rev-vdW-DF2 gives the dissociation of adsorbed MoOCl4 into adsorbed MoCl4 and O on CH3-precovered Mo(321) (7.2 CH3 per nm²) (slab cell with a surface area of 1.11 nm²) (remark: the barrier may be too high, as the path starts above the reactants' lowest state; the layer rearranges into a higher form than its reference, and a lower one may exist; the search may have missed a lower arrangement of the layer) a Mo-O bond length in the transition state (breaking bond) of 2.56 Å, a ν_imag of the transition state (magnitude, slab frozen) of 226 1/cm, a transition-state net Bader charge of the adsorbate of -2.32 e and a zero-point energy contribution to the forward activation barrier of -0.05 eV.